Calculated properties

When HFeO2 in P1 is calculated with r²SCAN+rVV10, the largest spin moment on one atom is 3.945 μB. In experiments on HFeO2 (α (goethite), Pnma), the ordered moment is 4 μB (for Fe).